DFT results

Task: estimate the r2SCAN meta-GGA result for Na4Ca2MgSi2N6 [C2/m, #12].
Answer: BTE-calculated LTC along the a axis at 300 K using r2SCAN 6.09 W/mK, b-axis lattice thermal conductivity at 300 K from the Boltzmann transport equation with r2SCAN 4.03 W/mK, lattice contribution to the c-axis thermal conductivity at 300 K from Boltzmann transport theory at the r2SCAN level 5.80 W/mK, Λ50 at 300 K (phonon BTE, r2SCAN) 14.3 nm, directionally averaged lattice thermal conductivity κl at 300 K for a monoisotopic composition (Peierls–Boltzmann equation, r2SCAN) 5.61 W/mK and 4-phonon to total scattering rate ratio for heat-carrying modes (phonon BTE, r2SCAN, 300 K) 7.0 %